First-principles data

Calculations on strontium metatantalate (P4/mmm) with LDA (remark: without LO-TO splitting) yield a top optical phonon of 917 cm⁻¹.